Computed values

## FeCo4Ni2 [R3m], (11-20) surface, 3.7 Å film
PBEsol results
surface energy per unit area: 2.8 J m-2

## CsCl-type CdTm [Pm-3m], cadmium-site tin (SnCd), 1 out of 16
PBEsol results
DOS near E$_{F}$ (about ±0.4 eV): 3.808 states/eV per atom
spin polarisation in the vicinity of the Fermi level: -84.11 %
total spin moment per cell: 20.71 μ_B
max. atomic spin moment m$_{s}$: 1.299 μ_B